r2SCAN meta-GGA gives Hf$_3$GeO$_8$ (P$\bar{4}$3m) (remark: signs depend on the cell's orientation) a SHG tensor component d$_{14}$ of -2.78 pm/V.

r2SCAN meta-GGA predicts that ZnIn$_2$SnP$_4$ (I$\bar{4}$2m) (remark: signs depend on the cell's orientation) has a SHG tensor component d$_{14}$ of 81.3 pm/V.

r2SCAN meta-GGA predicts that MgAl2Se4 (I-42m) (remark: signs depend on the cell's orientation) has a SHG tensor component d$_{14}$ of -5.78 pm/V.

r2SCAN meta-GGA gives CdBeSe2 (Pmc21) (remark: signs depend on the cell's orientation) a SHG tensor component d$_{33}$ of 20.3 pm/V, a SHG tensor component d$_{32}$ of -10.9 pm/V and a SHG tensor component d$_{31}$ of -3.30 pm/V.

r2SCAN meta-GGA gives LiBaAs (P$\bar{6}$m2) (remark: signs depend on the cell's orientation) a SHG tensor component d$_{22}$ of 46.0 pm/V.

r2SCAN meta-GGA gives ScSnNbO$_6$ (P4$_2$nm) (remark: signs depend on the cell's orientation) a SHG tensor component d$_{33}$ of -3.10 pm/V and a SHG tensor component d$_{31}$ of -1.96 pm/V.

r2SCAN meta-GGA gives half-Heusler DyNiBi (remark: signs depend on the cell's orientation) a SHG tensor component d$_{14}$ of -826 pm/V.

r2SCAN meta-GGA predicts that Ho$_3$TaO$_7$ (C222$_1$) (remark: signs depend on the cell's orientation) has a SHG tensor component d$_{14}$ of -0.19 pm/V.

r2SCAN meta-GGA predicts that Ba2Si3O8 (P21) (remark: signs depend on the cell's orientation) has a SHG tensor component d$_{22}$ of 0.14 pm/V, a SHG tensor component d$_{23}$ of -0.07 pm/V, a SHG tensor component d$_{14}$ of -0.02 pm/V and a SHG tensor component d$_{16}$ of -0.01 pm/V.

r2SCAN meta-GGA predicts that MgHfO3 (R3c) (remark: signs depend on the cell's orientation) has a SHG tensor component d$_{33}$ of -5.59 pm/V, a SHG tensor component d$_{22}$ of 1.56 pm/V and a SHG tensor component d$_{31}$ of 0.66 pm/V.

r2SCAN meta-GGA gives Zr$_2$Pt$_2$GaBi (I$\bar{4}$2d) (remark: signs depend on the cell's orientation) a SHG tensor component d$_{14}$ of 162 pm/V.

r2SCAN meta-GGA predicts that NaSb$_3$F$_{10}$ (P6$_3$) (remark: signs depend on the cell's orientation) has a SHG tensor component d$_{33}$ of 0.39 pm/V and a SHG tensor component d$_{31}$ of -0.19 pm/V.

r2SCAN meta-GGA predicts that RbLi(BH4)2 (Cmc21) (remark: signs depend on the cell's orientation) has a SHG tensor component d$_{31}$ of 0.19 pm/V, a SHG tensor component d$_{32}$ of 0.13 pm/V and a SHG tensor component d$_{33}$ of -0.01 pm/V.

r2SCAN meta-GGA predicts that BaAl2O4 (Ama2) (remark: signs depend on the cell's orientation) has a SHG tensor component d$_{33}$ of -1.05 pm/V, a SHG tensor component d$_{32}$ of 0.85 pm/V and a SHG tensor component d$_{31}$ of 0.34 pm/V.

r2SCAN meta-GGA gives Al$_{17}$O$_{21}$N$_3$ (P1) (remark: signs depend on the cell's orientation) a SHG tensor component d$_{22}$ of 0.13 pm/V, a SHG tensor component d$_{13}$ of 0.10 pm/V, a SHG tensor component d$_{12}$ of -0.07 pm/V, a SHG tensor component d$_{31}$ of 0.04 pm/V, a SHG tensor component d$_{32}$ of 0.03 pm/V and a SHG tensor component d$_{11}$ of 0.03 pm/V.

r2SCAN meta-GGA predicts that YNiSb (F-43m) (remark: signs depend on the cell's orientation) has a SHG tensor component d$_{14}$ of -198 pm/V.